Simulation summary

Task: estimate the PBEsol at r2SCAN's lattice result for a complex of Si substituting for Zr and Nb substituting for Zr in monoclinic zirconia (P21/c) (charge 0, C1 symmetry, local vibrational mode: the 2nd highest of 2, mainly a stretch of O-Si) (remark: its lab check passed, but had no case like this).
Answer: harmonic vibrational wavenumber 836 cm⁻¹

Task: estimate the r2SCAN with half a core hole result for an O atom (neighbours Ga at 1.92 Å (which has 4 O), Zn at 1.97 Å (4 O), Zn at 1.99 Å (4 O), Zn at 2.05 Å (4 O); 2.48 Å from the defect) at an O vacancy (charge +2; the missing O was bonded to 1 In and 3 Zn; nearest metals Zn at 2.0 Å, Zn at 2.0 Å, Zn at 2.3 Å, In at 2.4 Å and In at 3.3 Å) in amorphous mixed oxide of indium, gallium and zinc in the atomic proportions 1:1:2 (1 eV broadening, energies calibrated against the measured ZnO peak) (remark: such values missed their lab check; a learned potential made the glass; includes a lasting rearrangement of the glass).
Answer: oxygen K-edge XAS onset (0.25 Mb cross-section threshold) 532.44 eV, O K-edge XAS centroid (528–548 eV) 538.85 eV, O K-edge XAS peak position (1st of 2 peaks) 537.9 eV and O K-edge absorption peak energy (2nd of 2 peaks) 544.0 eV

Q: What does ωB97M-V/C-PCM//B3LYP-D4 give for the aqueous reaction of the OH⁻ ion with WO2(OH)-NHWO2OH (a model cluster for the oxidised surface of tungsten nitride) that breaks the W–N bond (hydrolysis in 1 M etchant with 3 extra explicit solvent waters) (remark: this method missed its lab check; includes the metal's uptake of water; the metal may hold too few waters; forms with a further bridge, which can be much lower, were left out)?
A: The Gibbs free energy of association of the separated reactants into the reactant complex at 25 °C is -147.8 kJ mol⁻¹, the Gibbs free energy of activation for W–N bond cleavage at 25 °C relative to the separated reactants is -137.2 kJ mol⁻¹ and the Gibbs free energy of the product complex relative to the separated reactants at 25 °C is -220.6 kJ mol⁻¹.

Q: What does r2SCAN ΔSCF on r2SCAN+rVV10 geometries give for a surface Al atom (bonded to 3 N; 1.8 Å below the adsorbate-free surface's top heavy atom; one of 2 alike) beside intact adsorbed aniline on F/AlN(0001) at θ = 0.75 F per surface Al (θ = 1.00 nm⁻²) (remark: its lab check passed, but had no case like this; the slab has an unscreened polarization field; a bond of the surface opens)?
A: The final-state contribution to the Al 2p3/2 core-level shift relative to the substrate peak is -0.06 eV.

Task: estimate the LAK on r2SCAN geometries result for an O atom (bonded to 1 In and 3 Ga; to 1 In and 2 Ga without the defect; 3.26 Å from the defect) at interstitial H (charge +1; as a hydroxyl; nearest metals Ga at 2.3 Å, Ga at 2.7 Å, In at 2.7 Å, Ga at 2.8 Å and Ga at 2.9 Å) in amorphous In-Ga-O with In:Ga = 1:2 (remark: such values missed their lab check; a learned potential made the glass; includes a lasting rearrangement of the glass).
Answer: electric quadrupole coupling constant C_Q of the O-17 nucleus 3.83 MHz

Q: What does r2SCAN+rVV10 give for a single Li atom on free-standing 1L 1H-MoS2 with one S vacancy in the upper face at ε = +6% (biaxial tension) (deposited from above, final relaxed position)?
A: The net atomic charge of Li from Bader analysis is 0.91 e, the Hirshfeld spin population of Li, N↑ − N↓ is 0.00 μB, the total spin moment M_tot is 1 μB, the nearest-neighbor Li–S distance is 2.45 Å and the nearest-neighbor Li–Mo distance is 3.06 Å.

Q: What does r2SCAN ΔSCF on r2SCAN+rVV10 geometries give for a C atom (in a molecule with no bond to the surface; bonded to 2 H and 2 C; one of 2 alike) of intact adsorbed BuOH on α-cristobalite SiO2(101) with 2.4 OSiMe3 and 2.4 OH per nm² (coverage 0.61 per nm²) (remark: not checked against measurements; one of several forms of this termination)?
A: The core-level C 1s binding-energy shift (relative to C bonded to 2 H and 2 C in gaseous BuOH, a mean over 2 such atoms) is -1.03 eV, the initial-state part of the C 1s shift (relative to C bonded to 2 H and 2 C in gaseous BuOH, a mean over 2 such atoms) is -0.12 eV and the final-state (screening) part of the C 1s shift (relative to C bonded to 2 H and 2 C in gaseous BuOH, a mean over 2 such atoms) is -0.91 eV.

Task: estimate the r²SCAN result for a Ge dangling bond (backed by two Ge and one O) near the interface of GeO2 on Ge(001) (0.9 Å into the Ge from interface 1, total charge -1, reaction: Ge-H → bare Ge + H in a nearby bond) (remark: one path at one site in one model; more than one step, with one saddle converged; a carrier stays in the bands, so the reacting atoms have another charge; not checked against measurements).
Answer: Ea,fwd 1.92 eV and activation energy for the reverse reaction, Ea,r 0.67 eV

Q: What does HSE06 ΔSCF give for a Ga atom (bonded to 3 O at 1.83 to 1.94 Å and 1 In at 2.64 Å; 2.3 Å from the defect's centre; 6.8 Å into the amorphous InGaZnO4 from the other interface) at an O vacancy with added 2 H (charge +2; 5.1 Å into the amorphous InGaZnO4 from the interface) in a stack of a-HfO2 on a-InGaZnO4 (remark: atoms' shifts narrowly missed their lab check; one small model of the interface; includes a wider rearrangement of the stack; the passivant doesn't stay bonded at the defect)?
A: The EB(Ga 2p, with defect) − EB(Ga 2p, same atom without defect) is 0.27 eV.

Task: estimate the r2SCAN ΔSCF on HSE06 geometries result for a Ge atom (bonded to 1 Si at 2.43 Å and 2 Ge at 2.46 to 2.61 Å; 2.0 Å from the defect's centre; 4.9 Å into the Si0.5Ge0.5 from the interface) at a Si vacancy (charge -1; spin moment 1 μB; 3.5 Å into the Si0.5Ge0.5 from the interface) in a stack of heteroepitaxial Si0.5Ge0.5 on Si(001) constrained to the substrate's in-plane lattice constant (remark: atoms' shifts narrowly missed their lab check; one small model of the interface; the mean of any spin-split line; includes a move of the unpaired electrons, which photoemission may not show).
Answer: Ge 2p XPS peak shift towards higher binding energy from the mean peak position inside defect-free Si0.5Ge0.5 -0.36 eV

Task: estimate the r2SCAN ΔSCF on r2SCAN+rVV10 geometries result for a surface N atom (bonded to H and Si, and to O of the adsorbate; 1.2 Å below the adsorbate-free surface's top heavy atom) beside adsorbed atomic O on β-Si3N4 (0001) covered by 6.0 F and 6.0 NH per square nanometre (θ = 0.67 nm⁻²) (remark: its lab check passed, but had no case like this; a bond of the surface opens).
Answer: N 1s core-level binding energy (CLBE, from the surface's pre-adsorption vacuum level, aligned to one measured peak) 404.97 eV, N 1s binding energy shift relative to the substrate peak 2.26 eV, initial-state term of ΔEB(N 1s) relative to the substrate line 1.84 eV and final-state contribution to the N 1s core-level shift relative to the substrate peak 0.42 eV

Task: estimate the r²SCAN result for silicon carbide (F-43m) (under (001)[110] shear, all other stress components relaxed) (remark: not checked against measurements).
Answer: engineering shear strain at peak shear stress 28 %

Task: estimate the B3LYP-D4/C-PCM result for hydrolytic Si–N scission mediated by aqueous H3PO4 in a Si(NH2)3-NHSiH3 cluster representing silicon nitride (3 additional explicit water molecules, 1 M etchant, associative mechanism) (remark: this method missed its lab check; probably overstates the barrier, as another protonated group would leave first; a lower path may exist; ωB97M-V's Si-N barriers are far below those from measured etch rates).
Answer: Gibbs free energy increase at 25 °C between the two points that define the ωB97M-V barrier 33.3 kJ mol⁻¹

Task: estimate the r2SCAN+rVV10 on rev-vdW-DF2 geometries result for an ordered monolayer of the alcohol C10H5F17O (R-OH → RO* + H*, R = 1H,1H,2H,2H-perfluorodecyl, H* on a surface anion) on clean (101) facet of anatase-phase TiO2 (packing density 3.45 molecules/nm², 2 per supercell) (remark: not checked against measurements; protons moved, so the layer isn't quite the equation's product).
Answer: energy change per molecule on reaction of the gas with the uncoated surface (negative if energy is released) -1.87 eV

Q: What does rev-vdW-DF2 on r2SCAN+rVV10 geometries give for the reaction In-O + H2S → In-SH + H-O of one molecule with one In-O bond in amorphous phase of InGaZnO4 (at one representative 2.19 Å In–O bond, attacked In coordinated by 6 O, leaving O by 4 In at 108°, 112° and 139° to that bond) (remark: the same calculation in r2SCAN+rVV10 missed its lab check on reaction energies; a learned potential made the glass; other bonds change too; the search is unsure in glasses with a metal; the attacked bond doesn't fully break)?
A: The energy change on reaction, starting from the free gas and the gas-free glass (negative when favoured) is 2.46 eV.

Task: estimate the optB88-vdW//rev-vdW-DF2 result for atomic H adsorbed on Al/Ni-terminated NiAl(110) precovered with 2.4 acac per nm² (1.64 nm² cell, acac: acetylacetonate) (remark: the same calculation in rev-vdW-DF2 missed its lab check on clean surfaces; the layer rearranges into a lower form than its reference; the clean surface's cell may differ in width).
Answer: coverage-induced change in adsorption energy from the clean surface (positive if weaker) -0.10 eV

Q: What does r²SCAN give for Be migration by the interstitial mechanism in ZrB2 (P6/mmm) (remark: not checked against measurements; may not be converged with the cell's size)?
A: The highest saddle-point energy along the Be diffusion path relative to bulk Be is 7.30 eV.

Task: estimate the r2SCAN-D4/SMD//B3LYP-D4 result for the reaction of HOCl with GeH(GeH3)3 in water to give HCl and GeH(GeH3)2(OGeH3) (solutes in molecular (undissociated) form, 1 M in pure water, implicit solvation only) (remark: checked against only a few measurements).
Answer: reaction Gibbs energy ΔrG at 25 °C -247.3 kJ mol⁻¹

Q: What does RPBE//r2SCAN+rVV10 give for the etch step (*Ge)(*Si)(*SiF)SiF + F(g) → (*Ge)(*SiF)SiF2 + *Si• (F• breaking the Si-Si back bond; Ge in place of one of the site's Si neighbours) on Si(100)-(2×1), with one F on each dimer atom (1.18 nm² cell) (remark: not checked against measurements)?
A: The energy of the product state with respect to the non-interacting reactants is -3.37 eV.

Q: What does optB88-vdW on rev-vdW-DF2 geometries give for an ordered monolayer of the carboxylic acid C9H18O2 (R-COOH → RCOO* + ½ H2, R = octyl) on bare Ni(111) (5.5 molecules per nm², 2 per cell) (remark: not checked against measurements; noisy by about 0.05 eV)?
A: The substrate work function before coating is 5.39 eV.

Task: estimate the TASK on r2SCAN geometries result for GaSb:Sn (F-43m, N_Sn = 2.7×10²⁰ cm⁻³, 1.56% of Ga sites) (non-SOC calculation, ordered array of charge-neutral dopants, undoped r2SCAN+rVV10 cell parameters) (remark: the same calculation in HSE06 missed its lab check).
Answer: computed Eg(doped) − Eg(undoped), taken between host-like band edges -0.043 eV

Task: estimate the r2SCAN+rVV10//rev-vdW-DF2 result for on Mo(110), the step BH2OC(CH3)(CHC(CH3)(O))(a) → acac(a) + BH2(a) (acac: acetylacetonate) (remark: the same calculation in rev-vdW-DF2 missed its lab check; a lower, chelated state may have been missed).
Answer: ETS − EIS, with the adsorbed reactant as initial state 0.50 eV

Task: estimate the r²SCAN result for an O atom (of a hydroxyl; neighbours Zn at 2.02 Å (which has 4 O), In at 2.12 Å (5 O), In at 2.37 Å (6 O); H at 0.972 Å; 0.97 Å from the defect) at two interstitial H from a split H2 (charge 0; as one H on metal and a hydroxyl; the metals nearest to either H are Zn at 1.7 Å, Zn at 1.8 Å, In at 2.7 Å, Zn at 2.7 Å and Zn at 2.7 Å) in amorphous mixed oxide of indium, gallium and zinc in the atomic proportions 5:1:6 (remark: such values missed their lab check; a learned potential made the glass).
Answer: electric quadrupole coupling constant C_Q of the O-17 nucleus -6.08 MHz and EFG tensor asymmetry 0.24

Task: estimate the HSE06 result for Na on Mg's site next to a vacancy of Mg in MgO (Fm-3m) (charge -1, spin 1, about C2v symmetry, nucleus: O with 4 Mg at 2.02 to 2.17 Å and 1 Na at 2.25 Å, with the most spin, mean of 2 alike).
Answer: ¹⁷O HFC principal value Aii (lowest in magnitude) 38.7 MHz, oxygen-17 hyperfine interaction tensor eigenvalue with the middle absolute value 38.7 MHz, largest-magnitude principal value of the ¹⁷O hyperfine tensor -139 MHz and core spin-polarisation contribution to A_iso(¹⁷O) 49.6 MHz